First-principles data

* Si3H8* splitting into SiH3SiH2* and SiH3* on the (112) facet of tetragonal MoSi2, Si-terminated, with 4.0 N(CH3)2 per nm² preadsorbed, A = 1.24 nm²: RPBE//rev-vdW-DF2 (remark: an adsorbed state may be short-lived; only an estimate, as no saddle converged) reverse activation barrier from the separately adsorbed products 1.70 eV
* HI adsorbed on a (111) iridium surface already carrying 1.9 ethylcyclopentadienyl ligands per square nanometer, A = 1.61 nm²: rev-vdW-DF2 (remark: this method missed its lab check on clean surfaces) adsorption energy (negative if bound) -0.47 eV
* GaN (P63mc) with Sn on 1.39% of the N sites (6.1×10²⁰ cm⁻³), periodic array of neutral dopants, at the undoped r2SCAN lattice, no spin-orbit coupling: LAK on r2SCAN geometries (remark: not checked against measurements) theoretical change in the band gap on doping (between the host-like band edges) 0.092 eV
* h-BN (space group P63/mmc), Al on B's site next to Si on B's site, at the measured lattice, charge +1: r2SCAN meta-GGA Bader charge of N (one atom 0.9 Å from the defect's centre) -2.28 e, Bader charge of N (one atom 2.0 Å from the defect's centre) -2.26 e, Bader charge of N (one atom 2.1 Å from the defect's centre) -2.25 e, Bader charge of B (one atom 2.3 Å from the defect's centre) 2.23 e, Bader charge of N (mean over 2 atoms 2.8 Å from the defect's centre) -2.25 e, Bader charge of N (one atom 3.0 Å from the defect's centre) -2.28 e
* pristine β-Ga2O3(010), Al atom (in C4H10Al; bonded to 2 C, and to 2 O of the surface) of reacted AlEt3 (split into C4H10Al (on Ga and O) and C2H5 (on Ga)), surface concentration Γ = 0.73 nm⁻²: r2SCAN ΔSCF on r2SCAN+rVV10 geometries (remark: not checked against measurements; the surface is metastable, as it has a lower form; other products may be lower) core-level Al 2p3/2 binding-energy shift (relative to Al bonded to 3 C in gaseous AlEt3) 1.02 eV, initial-state part of the Al 2p3/2 shift (relative to Al bonded to 3 C in gaseous AlEt3) 2.18 eV, final-state (screening) part of the Al 2p3/2 shift (relative to Al bonded to 3 C in gaseous AlEt3) -1.16 eV
* α-cristobalite SiO2(101) with a single-silanol density of 4.9 nm⁻², gain peak (mostly the O-H stretch of hydrogen-bonded OH bonded to Si) in the infrared difference spectrum (after less before, reacting groups only, field normal to the surface, 20 cm-1 line width) of the step O-HfBr3* + H2S → O-HfBr2(SH)* + HBr (earlier: HfBr4 binds at O-H and loses Br as HBr), simulation cell of 1.6 nm²: r2SCAN+rVV10 (remark: not checked against measurements; the product may have lower forms) infrared intensity gained (per cell, as that of one line of the same height) 220 km/mol
* dissociation step [Mg(C5H7O2)(H2O)4]⁺ = [Mg(C5H7O2)(OH)(H2O)3] + H⁺ (aqueous), ligand, in any protonation state: acetylacetonate: LC-ωPBE-D3(BJ)/SMD//B3LYP-D4 with no outer waters and a literature proton hydration energy (remark: the same calculation in ωB97M-V/SMD missed its lab check; the method's mean absolute error on like measurements is 4.1 log units) pKa at 25 °C 15.4
* bare monoclinic-phase HfO2 (-111) substrate, Cl atom (in CH3Cl2Si; bonded to Si, and to Hf of the surface; one of 2 alike) of reacted SiMeCl3 (split into CH3Cl2Si (on Hf and O) and Cl (on Hf)), surface concentration Γ = 0.76 nm⁻²: HSE06 ΔSCF on r2SCAN+rVV10 geometries (remark: its lab check passed, but had no case like this; other products may be lower) core-level Cl 2p3/2 binding energy (from the vacuum level of the adsorbate-free surface, calibrated to one measured line) 205.59 eV